1. Sn2Sc6As (P-62m): DFT-r2SCAN volume 22 Å^3/atom
2. AuLiSe (Fddd): r2SCAN+rVV10 volume 21 Å^3/atom
3. MgPbP2S6 (R3): r2SCAN+rVV10 volume 23 Å^3/atom
4. Pb5Li2Cs2 (Amm2): DFT-r2SCAN volume 41 Å^3/atom